Simulation summary

Task: estimate the r²SCAN result for a (201) slab of TaFePd6 intermetallic [#123].
Answer: E_vac − EF 4.93 eV

Task: estimate the r²SCAN result for a (221) slab of L12 TaIr3.
Answer: E_vac − EF 4.76 eV

Task: estimate the r2SCAN+rVV10 result for a (210) slab of TmNiSn intermetallic [#62] (non-spin-polarized).
Answer: E_vac − EF 3.82 eV

Q: What does r²SCAN give for the (010) surface of Ti2ZnGa3 [Cmmm]?
A: The E_vac − EF is 4.19 eV.

Q: What does r²SCAN give for a (001) slab of hafnium zirconium carbide HfZr4C4 [#12]?
A: The E_vac − EF is 3.10 eV.

Q: What does r²SCAN give for a (314) slab of MnFe7 intermetallic [#139]?
A: The E_vac − EF is 4.05 eV.

Q: What does r2SCAN+rVV10 give for a (10-12) slab of Sc4GeN3 [#194]?
A: The E_vac − EF is 3.15 eV.

Task: estimate the r²SCAN result for a (10-10) slab of Sc4SiN3 [#194].
Answer: E_vac − EF 2.76 eV

Task: estimate the r²SCAN result for the (010) surface of SrIr2In5 [Immm].
Answer: E_vac − EF 3.73 eV

Task: estimate the r2SCAN+rVV10 result for a (102) slab of lead neodymium oxide PbNdO [#129].
Answer: E_vac − EF 3.39 eV

Task: estimate the r²SCAN result for a (310) slab of lithium scandium oxide LiSc4O5 [#87].
Answer: E_vac − EF 2.62 eV

Task: estimate the r²SCAN result for the (22-1) surface of Mg3Ag7Hg2 [C2/m].
Answer: E_vac − EF 4.29 eV